Simulation summary

* CaLaNiCu (Amm2), (110) slab, 8.5 Å slab: DFT-LDA E_vac − EF 3.15 eV
* TaPd₂Zn (P4/mmm), (110) slab, 4.0 Å slab: mBEEF E_vac − EF 4.41 eV
* Mg6AuBi2 (P-62m), (10-10) surface, 6.6 Å film: SCAN+rVV10 E_vac − EF 4.07 eV
* Co₂Ag₂Cu (C2/m), (001) slab, 11.0 Å slab: HSE12s (remark: doubtful) E_vac − EF 4.15 eV
* ZrTiSe₂Te₂ (Pm), sheet, 2 monolayers: HSE06+D3(BJ) E_vac − EF 5.03 eV
* Pd₂PtGe₂ (Cmc2₁), (010) slab, 6.8 Å slab: HSE06 hybrid DFT E_vac − EF 4.46 eV
* La5NiTe2 (Pbam), (100) surface, 8.1 Å film: HISS E_vac − EF 2.75 eV
* Ru₃PtGa₄ (R3̄m), (101̄0) slab, 6.1 Å slab: HSE06 hybrid DFT E_vac − EF 4.54 eV
* CuAl₄ (R3̄m), (101̄1) slab, 4.9 Å slab: r2SCAN meta-GGA E_vac − EF 4.32 eV
* MnAl₂Ge (Cmcm), (001) slab, 11.8 Å slab: r2SCAN meta-GGA (remark: doubtful) E_vac − EF 3.41 eV
* IrIn₂O₆ (Pnnm), (001) slab, 13.1 Å slab: HSE06 hybrid DFT E_vac − EF 5.22 eV
* CmAs, (001) film, thickness ≈ 12 Å: HISS (remark: doubtful) E_vac − EF 3.99 eV